r2SCAN predicts that Ir1 Zr1 (Pmma, No. 51) has a formation energy of -0.93 eV per atom. HSE06 gives Ca2 Ge1 S4 (P2<sub>1</sub>/m, No. 11) a calculated band gap of 3.31 eV.